DFT results

When the (100) face of YZrAs (yttrium zirconium arsenide) in P4/nmm (film 6.1 angstroms in thickness) is calculated with HSE06 hybrid DFT (remark: doubtful: it includes the strain energy of another functional's geometry), the surface energy per unit area is 1.46 J/m². When the (001) surface of RhAsP in P21 (13.7 Å film) is calculated with HSE12 (remark: doubtful: it includes the strain energy of another functional's geometry), the surface energy per unit area is 1.32 J/m². We ran r2SCAN meta-GGA on the (100) surface of CsLiCl2 in P4/nmm (12.1 Å film) and found that its surface energy per unit area is 0.22 J/m². When the (100) face of La2PdO2 (lanthanum palladium oxide) in I4/mmm (film 3.9 angstroms in thickness) is calculated with AM05 (remark: doubtful: it includes the strain energy of another functional's geometry), the surface energy per unit area is 0.77 J/m².